{"formula": "hexagonal La(0001) on a hexagonal GaN(0001)A substrate", "xc": "r2SCAN+rVV10 with HSE06 band edges", "remark": "this method failed a lab check: a barrier's change between two metals on one substrate", "electron Schottky barrier [eV]": 1.58, "hole Schottky barrier [eV]": 1.62}
{"formula": "Co₂MnSi(111) on a CdF₂(111) substrate", "xc": "r2SCAN+rVV10 with HSE06 band edges", "remark": "this method failed a lab check: a barrier's change between two metals on one substrate", "electron Schottky barrier [eV]": 0.189, "hole Schottky barrier [eV]": 5.04}
{"formula": "monolayer MoSe2 on Ta(100)", "xc": "r2SCAN+rVV10 with HSE06 band edges", "remark": "the sheet didn't stay whole; this method failed a lab check: a barrier's change between two contacts, against spectra", "electron Schottky barrier [eV]": 0.877, "hole Schottky barrier [eV]": 0.928}
{"formula": "Fm-3m YSb(100) on Fm-3m CaO(100)", "xc": "r2SCAN+rVV10 with HSE06 band edges", "remark": "this method failed a lab check: a barrier's change between two metals on one substrate", "electron Schottky barrier [eV]": 2.27, "hole Schottky barrier [eV]": 3.04}
{"formula": "SrTl(100) on a SrTiO₃(100) substrate, lattice match 3", "xc": "r2SCAN+rVV10 with HSE06 band edges", "remark": "this method failed a lab check: a barrier's change between two metals on one substrate", "electron Schottky barrier [eV]": 0.0925, "hole Schottky barrier [eV]": 3.24}
{"formula": "Gd3Si5 on Si(001)", "xc": "r2SCAN with HSE06 band edges", "remark": "4f levels left out", "electron Schottky barrier [eV]": 0.290, "hole Schottky barrier [eV]": 0.829}
{"formula": "Ru(101̄1) on a t-ZrO₂(001) substrate, lattice match 2", "xc": "r2SCAN+rVV10 with HSE06 band edges", "remark": "this method failed a lab check: a barrier's change between two metals on one substrate", "electron Schottky barrier [eV]": 1.45, "hole Schottky barrier [eV]": 4.24}
{"formula": "P4/mbm Mo3B2(100) on Pnma SrHfO3(001)", "xc": "r2SCAN+rVV10 with HSE06 band edges", "remark": "this method failed a lab check: a barrier's change between two metals on one substrate", "electron Schottky barrier [eV]": 1.22, "hole Schottky barrier [eV]": 4.52}
{"formula": "PtIn₂(111) on an AlN(101̄0) substrate", "xc": "r2SCAN+rVV10 with HSE06 band edges", "remark": "this method failed a lab check: a barrier's change between two metals on one substrate", "electron Schottky barrier [eV]": 2.87, "hole Schottky barrier [eV]": 2.77}
{"formula": "Cd contact on GaP(110)", "xc": "r2SCAN with HSE06 band edges", "remark": "this method failed a lab check: a barrier's change between two contacts on one III–V crystal; this method failed a lab check: a barrier's change between two nitrides or other such compounds on Si or Ge", "electron Schottky barrier [eV]": 1.56, "hole Schottky barrier [eV]": 0.674}
{"formula": "Rh₂Si contact on Si(100)", "xc": "r2SCAN with HSE06 band edges", "electron Schottky barrier [eV]": 0.620, "hole Schottky barrier [eV]": 0.499}
{"formula": "VB₂(101̄2) on a Li₃Sb(110) substrate, lattice match 2", "xc": "r2SCAN+rVV10 with HSE06 band edges", "remark": "this method failed a lab check: a barrier's change between two metals on one substrate", "electron Schottky barrier [eV]": 0.364, "hole Schottky barrier [eV]": 0.664}
{"formula": "Hf(101̄0) on a MgCN₂(011̄2) substrate", "xc": "r2SCAN+rVV10 with HSE06 band edges", "remark": "this method failed a lab check: a barrier's change between two metals on one substrate", "electron Schottky barrier [eV]": 1.70, "hole Schottky barrier [eV]": 3.32}
{"formula": "BaMoO₃(100) on a NaCl(100) substrate", "xc": "r2SCAN+rVV10 with HSE06 band edges", "remark": "this method failed a lab check: a barrier's change between two metals on one substrate", "electron Schottky barrier [eV]": 2.18, "hole Schottky barrier [eV]": 4.50}
{"formula": "Cu(110) on an AlGaN₂(100) [wurtzite (11-20)] substrate, lattice match 3", "xc": "r2SCAN+rVV10 with HSE06 band edges", "remark": "this method failed a lab check: a barrier's change between two metals on one substrate", "electron Schottky barrier [eV]": 2.06, "hole Schottky barrier [eV]": 2.33}
{"formula": "Mg(101̄1) on a monoclinic Ga₂O₃(100) substrate", "xc": "r2SCAN+rVV10 with HSE06 band edges", "remark": "this method failed a lab check: a barrier's change between two metals on one substrate", "electron Schottky barrier [eV]": -0.118, "hole Schottky barrier [eV]": 4.29}